First-principles data

r2SCAN+D3(BJ) predicts that a 2D slab of As1 Hg3 I1 S1 Se3 (space group P6<sub>3</sub>mc) (1L nanosheet) has a cleavage energy of 0.36 J/m².
rigid-ion Morse (force field) gives the (1 1 1) α-Li<sub>2</sub>O surface (slab thickness = 15.9 Å) a surface energy of 0.65 J/m².
DFT (PBEsol) gives the (11-20) N2 Nb1 V1 surface (space group P-6m2) (slab thickness = 4.3 Å) a work function of 3.84 eV.
DFT (r2SCAN) predicts that indium substituting for tin (next to 4 Ge) in ordered Sn<sub>0.5</sub>Ge<sub>0.25</sub>Si<sub>0.25</sub> (space group P3m1) (1-in-16 replacement) has a substitution energy of 0.01 eV.
DFT (PBE) predicts that the (11-20) ordered CdSe<sub>0.5</sub>Te<sub>0.5</sub> surface (space group R3m) (slab thickness = 11.1 Å) has an electron affinity of 4.14 eV.
rev-vdW-DF2 gives bismuth substituting for silicon in ordered TaSi<sub>0.5</sub>Ge<sub>0.5</sub> (space group Imm2) (1-in-8 replacement) a density of states within about 0.4 eV of the Fermi level of 0.446 states/eV per atom.
SCAN predicts that a 2D slab of Ge1 Sb2 Se2 Te2 (space group R3m) (1L nanosheet) (remark: doubtful) has an ionization potential of 5.91 eV.
DFT (PBE) predicts that the (0 1 0) ordered W<sub>0.5</sub>Mo<sub>0.5</sub>Si<sub>2</sub> surface (space group P2<sub>1</sub>/m) (slab thickness = 6.8 Å) has a density of states within about 0.2 eV of the Fermi level of 0.595 states/eV per atom.